Simulation summary

| crystal | space group | functional | volume [Å³/atom] |
|---|---|---|---|
| CHf4O | P21/c, No. 14 | r2SCAN | 15.7 |